DFT results

Y<sub>2</sub>Sc<sub>2</sub>GaN<sub>5</sub> [R3m] was studied in PET-OMAD-S (machine-learned potential), where its C<sub>44</sub> equals 88.57 GPa, its polycrystalline Poisson's ratio ν (Hill average) equals 0.284, its longitudinal acoustic velocity (polycrystalline average) equals 7.418 km/s, its polycrystalline shear wave velocity equals 4.075 km/s and its Debye temperature Θ<sub>D</sub> from the average sound velocity equals 590.4 K. Mn<sub>2</sub>PdPtNi<sub>4</sub> [Pmm2] was studied in PBEsol, where its formation energy from the elements equals -0.14 eV atom⁻¹. Within CHGNet 0.3.0 (machine-learned potential), ordered Hf<sub>0.5</sub>Ti<sub>0.5</sub>Si [Pmc2<sub>1</sub>] (-0.75% biaxial strain in the (001) plane) is found to have a volume per atom of 16.1 Å3/atom. ordered Sc<sub>0.5</sub>In<sub>0.5</sub>N [R-3m] was studied in PBE, where its average electron effective mass equals 0.73 mₑ. Cd<sub>2</sub>PtZn [P4/mmm] (-3.6% biaxial strain in the (001) plane, other dimensions held) was studied in PBE, where its electronic density of states near the Fermi level (within about 0.2 eV) equals 0.327 states/eV per atom and its mean carrier speed at the Fermi energy equals 9.836 10⁵ m/s. ScTiO3 [Pm-3m] (at 4 GPa) was studied in PBEsol, where its lowest zone-centre optic mode frequency (negative when imaginary) equals -201.1 1/cm. ordered In<sub>2</sub>S<sub>1.5</sub>Te<sub>1.5</sub> [C2/m] was studied in rVV10, where its electronic density of states near the Fermi level (within about 0.2 eV) equals 0.193 states/eV per atom. Within PBE, sulvanite-type copper tantalum selenide (-1.5% uniaxial strain along [111], other dimensions held) is found to have an average distance from each atom to its closest neighbor of 2.457 Å, a smallest first-neighbour distance of tantalum of 2.461 Å and a longest Ta bond length in the first coordination shell of 2.461 Å. Ta<sub>2</sub>NbP<sub>3</sub> [P-3m1] was studied in PBEsol, where its volume per atom equals 15.8 Å3/atom. Within PET-OMAD-S (machine-learned potential), CaCdMg<sub>10</sub> [P6/mmm] is found to have a volume per atom of 25.4 Å3/atom. ordered Hf<sub>0.5</sub>Zr<sub>0.5</sub>C [P4/mmm] was studied in LDA, where its lowest zone-centre optic mode frequency (negative when imaginary) equals 189.1 1/cm. cubic lead titanate was studied in RPBE (remark: without LO-TO splitting), where its maximum zone-center phonon frequency (no LO-TO splitting) equals 454 1/cm. When PbTiO3 (tetragonal, P4mm) is measured, the highest zone-centre phonon is 794 cm⁻¹ (single crystal, A1(LO3) mode, Raman). Mg4ZrGeO8 [C2/m] was studied in rigid-ion Morse (force field) (remark: without LO-TO splitting), where its maximum zone-center phonon frequency (no LO-TO splitting) equals 861 1/cm. Within PBE, wurtzite magnesium oxide (+1.6% uniaxial strain along [0001]) (remark: doubtful) is found to have a lowest zone-centre optic mode frequency (negative when imaginary) of 157.1 1/cm. Li<sub>6</sub>MgF<sub>8</sub> [Fm-3m] (+2% biaxial strain in the (110) plane, other dimensions held) was studied in PBEsol, where its strain energy E<sub>s</sub> equals 3.027 meV per atom and its average in-plane normal stress (+ tensile, − compressive) equals 2.615 GPa. Within PBE, Mg2Cd2Se3Te [P3m1] is found to have an average electron effective mass of 0.12 mₑ.